crystal & case & functional & remark & segregation energy from interstitial solution in bulk tungsten to the energetically most favourable site (negative if bound) [eV] \\
\hline
C at the bcc W Σ17 (530)[001] symmetric tilt grain boundary & one solute atom per 0.88 nm² & DFT (PBEsol) & the same calculation in r2SCAN missed its lab check & -2.73 \\